Crystal; Case; Theory; Remark; Result
clean Pt(111) surface; "O atom (in CO; bonded to C; one of 2 alike) of the adsorbed product of the step Co(C5H5)(CO)* → Co(C5H5)* + CO* (earlier: CoCp(CO)2 dissociates at its bond to CO), coverage 0.94 per nm²"; r²SCAN+rVV10; "the program warned about the relaxation's electronic state; the product may have lower forms"; "d(O–C) 1.19 angstrom; height relative to the topmost heavy atom of the surface before adsorption 2.6 angstrom"
reaction C2H2* → 2 CH* on Al-terminated D023-ZrAl3(110); -; optB88-vdW//rev-vdW-DF2; not checked against measurements; ΔE_rxn (species adsorbed separately) 0.02 eV